Relaxed structures from a DFT study of Al on Si's site at the perfect screw dislocation in SiC (F-43m)

They can include metastable forms and reference structures, such as a clean host or a free molecule. Learned potentials proposed many of the starting structures, and made any amorphous part.

The defect in the dipole's cell (AlC288Si287, charge -1), relaxed in r2SCAN:
576
Lattice="16.3671 -15.1168 1.5399 15.8743 15.1168 -1.5401 0 0 12.3218" pbc="T T T"
Si 23.153 7.872 -0.744
C 10.641 7.189 -0.569
C 21.36 7.276 -0.589
Si 10.643 5.307 -0.519
Si 12.423 7.831 -0.464
Si 19.551 10.425 -0.458
C 14.236 4.707 -0.382
C 19.581 4.759 -0.439
Si 16.012 5.356 -0.377
C 16.001 7.243 -0.41
Si 17.78 7.891 -0.439
C 12.421 9.712 -0.435
C 17.771 9.779 -0.397
Si 14.192 10.366 -0.364
Si 14.264 2.821 -0.273
C 14.176 12.249 -0.251
Si 15.934 12.91 -0.22
C 10.923 -0.392 0.049
Si 31.333 0.303 0.022
C 15.882 14.795 -0.024
Si 4.422 0.37 0.07
C 19.768 -2.811 0.307
Si 10.877 -2.28 0.297
C 4.374 2.25 0.3
Si 21.545 -2.156 0.357
Si 27.661 2.788 0.357
C 9.128 -2.989 0.525
C 25.884 2.212 0.492
Si 6.146 2.87 0.504
Si 9.094 -4.817 0.604
C 6.143 4.756 0.583
C 23.402 -5.343 0.664
Si 24.064 5.351 0.705
C 24.063 7.24 0.745
C 7.284 -5.36 0.844
Si 7.938 5.342 0.814
C 7.943 7.23 0.77
Si 25.188 -4.726 0.903
C 22.259 4.786 0.924
Si 9.737 7.833 0.925
C 25.169 -2.802 0.976
Si 22.261 2.921 0.996
Si 20.464 7.906 0.989
C 20.46 9.798 1.036
Si 5.421 -2.136 1.146
C 8.271 -0.46 1.122
C 9.805 2.145 1.075
C 11.552 4.683 1.066
Si 13.332 5.326 1.132
Si 18.687 5.382 1.11
C 13.323 7.211 1.094
C 18.68 7.27 1.084
Si 15.101 7.86 1.131
Si 11.521 10.344 1.092
C 3.651 -2.799 1.203
Si 26.962 -2.223 1.22
C 20.491 2.252 1.212
Si 11.576 2.796 1.177
C 16.909 4.736 1.172
C 15.092 9.745 1.168
Si 16.865 10.397 1.17
C 15.165 2.193 1.304
Si 16.932 2.848 1.279
C 16.839 12.283 1.285
Si 20.488 0.36 1.446
C 26.9 -0.381 1.532
C 18.749 -0.292 1.532
Si 9.948 0.267 1.462
Si 15.226 0.307 1.509
C 13.473 -0.351 1.556
C 5.318 -0.255 1.578
Si 1.75 0.339 1.552
Si 28.648 0.274 1.565
Si 13.519 -2.236 1.747
C 15.408 -12.924 1.755
Si 17.171 -12.269 1.776
C 17.083 -2.833 1.766
Si 18.85 -2.175 1.78
C 28.604 2.166 1.827
Si 3.473 2.876 1.842
C 17.154 -10.38 1.881
Si 13.573 -9.791 1.923
Si 18.928 -9.734 1.942
Si 15.345 -7.256 1.921
C 15.336 -5.369 1.883
Si 17.111 -4.719 1.88
C 11.755 -2.887 1.853
C 11.798 -10.426 1.993
C 13.569 -7.901 1.959
C 18.925 -7.846 1.967
C 20.706 -5.317 2.013
Si 11.764 -4.772 1.96
C 22.507 -2.792 2.044
Si 8.181 -2.248 2.012
Si 9.984 -7.284 2.127
Si 20.709 -7.206 2.062
C 9.985 -5.404 2.125
Si 22.5 -4.69 2.14
Si 6.998 0.446 2.107
C 7.053 2.309 2.097
Si 24.993 2.825 2.103
C 24.973 4.719 2.186
Si 23.156 7.882 2.339
Si 6.377 -4.694 2.447
C 8.858 4.698 2.428
C 26.107 -5.406 2.462
C 6.386 -2.792 2.541
Si 23.133 0.446 2.466
C 23.178 2.312 2.491
Si 8.859 2.806 2.494
Si 21.365 5.393 2.504
C 10.637 7.205 2.512
C 21.363 7.279 2.496
Si 24.309 -2.238 2.568
C 19.582 4.762 2.643
Si 10.645 5.317 2.561
Si 12.422 7.835 2.617
Si 17.779 7.888 2.642
C 12.416 9.717 2.646
Si 19.549 10.42 2.622
C 27.883 -2.9 2.74
Si 19.598 2.876 2.748
C 14.232 4.701 2.698
Si 16.009 5.353 2.703
C 16 7.24 2.67
C 17.77 9.775 2.683
Si 14.19 10.368 2.717
Si 2.728 -2.175 2.809
Si 29.64 -2.235 2.846
C 12.481 2.16 2.781
C 17.829 2.227 2.84
Si 14.256 2.814 2.808
C 14.169 12.253 2.831
Si 15.931 12.911 2.863
C 21.444 -0.254 3.007
C 29.61 -0.35 3.047
Si 12.535 0.279 3.045
Si 17.873 0.339 3.039
C 10.731 -0.375 3.134
C 2.632 -0.292 3.059
C 16.125 -0.321 3.076
Si 26.089 0.262 3.13
Si 31.35 0.306 3.089
Si 4.365 0.36 3.142
C 15.875 14.797 3.063
C 18.076 -12.891 3.293
Si 14.496 -12.302 3.33
C 14.42 -2.865 3.303
Si 16.183 -2.206 3.271
C 14.479 -10.41 3.438
Si 16.253 -9.762 3.431
C 18.016 -5.337 3.447
Si 14.44 -4.75 3.415
C 19.771 -2.798 3.386
Si 10.834 -2.251 3.377
Si 21.547 -2.133 3.439
C 4.372 2.251 3.381
Si 27.694 2.795 3.426
C 19.828 -10.357 3.489
C 16.246 -7.873 3.462
Si 12.67 -7.283 3.517
Si 18.025 -7.226 3.49
C 12.666 -5.397 3.486
Si 19.798 -4.689 3.508
C 24.399 -0.456 3.465
C 25.923 2.151 3.536
Si 10.891 -9.801 3.578
Si 21.607 -9.725 3.628
C 10.89 -7.917 3.623
C 21.607 -7.844 3.636
C 9.046 -2.817 3.602
Si 6.135 2.925 3.595
C 23.406 -5.362 3.744
Si 9.065 -4.742 3.682
C 6.138 4.784 3.67
Si 23.4 -7.244 3.794
Si 24.059 5.348 3.782
C 24.06 7.238 3.825
C 7.279 -5.341 3.926
Si 7.941 5.347 3.897
C 7.944 7.232 3.853
Si 25.218 -4.813 3.982
C 22.263 4.758 4.01
Si 9.738 7.831 4.024
C 25.251 -2.987 4.057
Si 22.273 2.868 4.081
C 11.546 4.673 4.146
Si 20.46 7.905 4.07
C 20.453 9.792 4.119
Si 5.423 -2.157 4.224
C 9.785 2.117 4.177
Si 13.33 5.321 4.212
Si 18.684 5.381 4.191
C 13.322 7.206 4.172
C 18.677 7.268 4.165
Si 15.101 7.858 4.21
C 15.093 9.744 4.246
Si 11.519 10.339 4.182
Si 16.867 10.398 4.249
C 3.651 -2.81 4.281
Si 27.003 -2.277 4.29
C 20.494 2.25 4.29
Si 11.566 2.781 4.264
C 16.908 4.736 4.252
C 15.164 2.193 4.382
Si 16.931 2.849 4.358
C 16.844 12.285 4.362
Si 20.546 0.368 4.514
C 13.471 -0.354 4.604
C 27.046 -0.391 4.56
C 5.261 -0.29 4.634
C 18.78 -0.285 4.606
Si 1.751 0.339 4.644
Si 15.221 0.306 4.571
Si 28.74 0.276 4.636
Si 6.98 0.418 4.623
Si 9.901 0.242 4.721
C 15.413 -12.922 4.832
C 17.086 -2.83 4.849
Si 13.514 -2.239 4.816
Si 17.175 -12.268 4.854
C 11.75 -2.893 4.91
Si 18.855 -2.169 4.861
C 28.621 2.163 4.902
Si 3.473 2.876 4.926
C 17.155 -10.38 4.961
Si 13.576 -9.79 5.004
Si 18.929 -9.735 5.022
C 13.569 -7.901 5.041
C 18.924 -7.849 5.047
Si 15.346 -7.256 5.003
C 15.337 -5.368 4.966
Si 11.762 -4.777 5.028
Si 17.113 -4.718 4.962
C 11.799 -10.429 5.075
Si 20.706 -7.214 5.141
C 20.7 -5.328 5.091
C 22.488 -2.822 5.103
C 24.383 -0.468 5.14
Si 9.981 -7.286 5.19
C 9.982 -5.405 5.175
Si 22.49 -4.708 5.214
C 7.042 2.241 5.156
Si 24.965 2.796 5.185
Si 8.174 -2.3 5.269
C 24.968 4.696 5.253
Si 23.153 7.873 5.419
Si 6.367 -4.708 5.536
Si 24.298 -2.298 5.474
C 8.849 4.69 5.507
C 26.105 -5.409 5.575
C 6.367 -2.82 5.644
C 8.264 -0.47 5.609
C 23.161 2.245 5.594
Si 8.839 2.798 5.572
Si 10.643 5.305 5.642
Si 21.361 5.395 5.574
C 10.641 7.186 5.592
C 21.359 7.276 5.573
C 19.581 4.759 5.722
Si 12.424 7.828 5.696
Si 17.78 7.891 5.723
C 12.422 9.707 5.723
Si 19.55 10.425 5.703
C 27.876 -2.899 5.838
Si 19.597 2.873 5.826
C 14.236 4.706 5.779
Si 16.011 5.356 5.784
C 16.001 7.243 5.751
C 17.771 9.779 5.765
Si 14.193 10.364 5.796
Si 2.734 -2.17 5.889
Si 29.637 -2.24 5.937
C 12.499 2.164 5.862
C 17.827 2.225 5.918
Si 14.264 2.821 5.888
C 14.178 12.247 5.908
Si 15.937 12.909 5.941
Si 26.025 0.239 6.035
C 2.665 -0.286 6.144
C 21.374 -0.293 6.108
Si 12.617 0.279 6.123
Si 17.87 0.338 6.107
Si 23.097 0.42 6.121
C 15.887 14.794 6.136
C 10.923 -0.392 6.21
C 29.598 -0.356 6.153
C 16.112 -0.32 6.152
Si 31.343 0.304 6.185
Si 4.424 0.37 6.231
Si 16.176 -2.206 6.349
C 18.075 -12.891 6.376
Si 14.508 -12.298 6.41
C 14.41 -2.861 6.383
C 14.482 -10.41 6.518
Si 16.255 -9.762 6.511
C 16.246 -7.874 6.543
C 18.015 -5.342 6.528
Si 14.434 -4.749 6.495
C 19.768 -2.811 6.467
Si 10.877 -2.28 6.458
Si 21.544 -2.159 6.522
C 4.374 2.249 6.461
Si 27.683 2.776 6.497
C 19.828 -10.356 6.571
Si 12.664 -7.282 6.597
Si 18.024 -7.228 6.57
C 12.657 -5.394 6.567
Si 19.795 -4.698 6.588
C 25.902 2.118 6.589
Si 10.885 -9.806 6.656
Si 21.606 -9.718 6.719
C 10.88 -7.911 6.702
C 21.608 -7.838 6.721
C 9.127 -2.989 6.687
Si 6.146 2.869 6.665
C 6.142 4.754 6.744
C 23.4 -5.348 6.824
Si 9.094 -4.817 6.766
Si 23.402 -7.237 6.877
Si 24.064 5.343 6.863
C 7.942 7.227 6.931
C 24.064 7.233 6.906
C 7.283 -5.359 7.007
Si 7.937 5.34 6.976
Si 25.187 -4.743 7.066
C 25.168 -2.826 7.137
C 22.258 4.785 7.084
Si 9.737 7.828 7.087
Si 20.463 7.906 7.15
C 9.805 2.145 7.236
Si 22.26 2.923 7.156
C 11.552 4.683 7.228
C 18.679 7.27 7.246
C 20.46 9.798 7.198
Si 11.52 10.338 7.247
Si 5.421 -2.135 7.308
C 8.271 -0.46 7.284
Si 11.576 2.796 7.339
C 16.909 4.736 7.333
Si 13.332 5.326 7.294
Si 18.686 5.382 7.271
C 13.323 7.211 7.256
Si 15.1 7.86 7.292
C 15.091 9.745 7.329
Si 16.864 10.397 7.331
C 3.651 -2.799 7.365
Si 26.958 -2.254 7.37
C 20.492 2.249 7.37
Si 16.932 2.848 7.44
C 16.838 12.282 7.446
C 15.164 2.193 7.465
C 26.851 -0.38 7.611
Si 9.948 0.267 7.624
Si 20.485 0.356 7.605
C 13.473 -0.351 7.717
C 5.319 -0.255 7.739
C 18.747 -0.294 7.69
Si 1.754 0.338 7.713
Si 15.226 0.306 7.669
Si 28.652 0.273 7.714
C 15.41 -12.924 7.916
Si 17.174 -12.268 7.937
C 17.081 -2.835 7.926
Si 13.519 -2.237 7.908
Si 18.849 -2.177 7.941
C 17.154 -10.381 8.043
C 15.334 -5.371 8.044
Si 17.11 -4.721 8.041
C 11.754 -2.888 8.014
C 28.597 2.158 7.983
Si 3.473 2.875 8.004
Si 13.572 -9.798 8.083
Si 18.928 -9.735 8.103
C 13.565 -7.907 8.119
C 18.924 -7.848 8.128
Si 15.344 -7.259 8.082
Si 11.763 -4.774 8.121
C 11.791 -10.442 8.15
Si 20.707 -7.208 8.224
C 20.703 -5.321 8.174
C 22.5 -2.8 8.2
Si 8.181 -2.248 8.173
Si 9.983 -7.288 8.288
C 9.985 -5.407 8.286
Si 22.496 -4.697 8.301
Si 6.998 0.446 8.269
C 7.053 2.309 8.259
Si 24.981 2.795 8.279
C 24.978 4.693 8.333
Si 23.155 7.88 8.497
C 26.106 -5.414 8.623
Si 6.376 -4.694 8.608
Si 23.112 0.443 8.614
C 8.858 4.697 8.59
C 6.385 -2.792 8.703
Si 24.3 -2.253 8.721
C 23.171 2.307 8.654
Si 8.859 2.806 8.655
Si 10.645 5.317 8.723
Si 21.364 5.393 8.665
C 10.637 7.205 8.674
C 21.362 7.278 8.656
C 19.582 4.76 8.803
C 16 7.24 8.832
Si 12.421 7.838 8.778
Si 17.778 7.888 8.803
C 12.413 9.721 8.807
C 17.77 9.775 8.844
Si 19.548 10.42 8.783
C 27.882 -2.908 8.887
C 12.481 2.16 8.942
Si 19.598 2.874 8.909
C 14.232 4.701 8.859
Si 16.009 5.353 8.864
Si 14.187 10.37 8.878
Si 2.727 -2.176 8.971
Si 29.638 -2.238 9.003
C 17.829 2.225 9
Si 14.256 2.814 8.969
C 14.165 12.254 8.99
Si 15.927 12.912 9.024
C 29.607 -0.353 9.193
C 2.632 -0.293 9.221
C 16.125 -0.322 9.237
C 21.433 -0.259 9.166
Si 12.535 0.279 9.206
Si 17.873 0.338 9.199
Si 31.346 0.305 9.243
C 15.868 14.797 9.222
C 10.731 -0.375 9.295
Si 26.069 0.241 9.298
Si 4.365 0.36 9.304
Si 16.182 -2.208 9.432
C 18.076 -12.892 9.455
Si 14.495 -12.306 9.492
C 14.419 -2.866 9.464
C 19.768 -2.801 9.546
Si 10.834 -2.252 9.538
C 4.371 2.251 9.542
C 14.475 -10.415 9.599
Si 16.251 -9.765 9.592
C 16.243 -7.876 9.623
C 12.665 -5.401 9.647
C 18.014 -5.34 9.608
Si 14.438 -4.752 9.576
Si 21.545 -2.14 9.602
C 24.372 -0.478 9.577
Si 27.686 2.784 9.595
C 19.827 -10.358 9.651
Si 10.891 -9.812 9.739
Si 12.668 -7.288 9.678
Si 18.022 -7.228 9.651
Si 19.795 -4.693 9.669
C 25.918 2.133 9.705
Si 21.606 -9.726 9.789
C 10.888 -7.926 9.783
C 21.606 -7.847 9.797
Si 9.065 -4.743 9.843
C 9.046 -2.818 9.763
Si 6.135 2.925 9.756
C 6.138 4.784 9.832
C 23.402 -5.367 9.904
Si 24.058 5.343 9.941
Si 23.398 -7.246 9.955
C 7.943 7.233 10.014
C 24.06 7.235 9.98
C 7.279 -5.343 10.086
Si 25.214 -4.816 10.142
Si 7.941 5.348 10.058
C 25.246 -2.995 10.209
Si 22.271 2.868 10.248
C 22.262 4.757 10.169
Si 9.737 7.834 10.186
Si 20.46 7.905 10.231
C 9.785 2.117 10.338
C 11.546 4.674 10.308
C 13.321 7.209 10.334
C 18.677 7.268 10.326
C 20.453 9.791 10.28
Si 11.516 10.346 10.346
C 3.65 -2.81 10.443
Si 27.004 -2.282 10.44
Si 5.423 -2.157 10.386
Si 11.566 2.781 10.426
C 16.908 4.735 10.413
Si 13.329 5.322 10.374
Si 18.685 5.381 10.352
Si 15.1 7.86 10.371
C 15.091 9.746 10.407
Si 16.866 10.399 10.41
C 15.164 2.193 10.543
C 20.493 2.249 10.451
Si 16.931 2.848 10.519
C 16.841 12.286 10.523
C 27.064 -0.446 10.644
Si 15.222 0.305 10.732
Si 20.543 0.367 10.679
C 13.471 -0.354 10.765
C 5.26 -0.29 10.796
C 18.778 -0.287 10.766
Si 1.747 0.338 10.805
Si 28.716 0.259 10.791
Si 6.979 0.418 10.785
Si 9.901 0.242 10.881
C 15.407 -12.925 10.994
Si 17.171 -12.27 11.016
C 17.085 -2.831 11.01
Si 13.515 -2.24 10.976
Si 18.855 -2.171 11.022
C 17.153 -10.383 11.122
C 15.336 -5.37 11.127
Si 17.112 -4.719 11.124
C 11.75 -2.894 11.071
C 28.605 2.154 11.07
Si 3.471 2.875 11.087
C 11.794 -10.436 11.237
Si 13.572 -9.795 11.167
Si 18.927 -9.737 11.183
C 13.567 -7.904 11.203
C 18.921 -7.852 11.208
Si 15.344 -7.258 11.165
Si 11.762 -4.778 11.189
C 24.312 -0.486 11.213
Si 9.981 -7.289 11.35
Si 20.704 -7.216 11.302
C 9.982 -5.407 11.334
C 20.695 -5.334 11.252
C 22.476 -2.836 11.261
C 7.043 2.241 11.317
Si 22.484 -4.712 11.374
Si 8.174 -2.3 11.43
Si 24.961 2.802 11.383
C 24.963 4.708 11.411
Si 24.288 -2.282 11.615
C 26.103 -5.406 11.736
Si 6.367 -4.708 11.696
Si 8.839 2.799 11.734
C 8.85 4.691 11.669
Si 21.362 5.394 11.737
C 6.367 -2.82 11.804
C 8.264 -0.47 11.769
C 23.154 2.248 11.759
C 27.871 -2.896 12.004
Si 2.732 -2.17 12.05
C 12.499 2.164 12.023
Si 19.597 2.873 11.987
Si 29.63 -2.237 12.099
C 17.827 2.225 12.079
Al 25.996 0.25 12.204
Si 23.104 0.409 12.243
C 29.59 -0.356 12.313
C 2.662 -0.286 12.304
C 16.113 -0.32 12.314
C 21.369 -0.288 12.276
Si 12.618 0.279 12.284
Si 17.872 0.338 12.27
C 18.073 -12.891 12.536
C 14.41 -2.861 12.544
Si 16.177 -2.206 12.51
Si 14.494 -12.305 12.575
C 14.479 -10.413 12.68
C 19.827 -10.356 12.732
Si 16.252 -9.764 12.672
C 16.245 -7.876 12.704
Si 18.023 -7.229 12.731
C 12.657 -5.393 12.727
C 18.014 -5.342 12.689
Si 14.434 -4.748 12.657
Si 19.795 -4.697 12.748
Si 10.884 -9.804 12.821
Si 12.664 -7.281 12.759
Si 21.606 -9.717 12.879
C 10.88 -7.909 12.863
C 21.608 -7.837 12.881
Si 23.403 -7.233 13.038
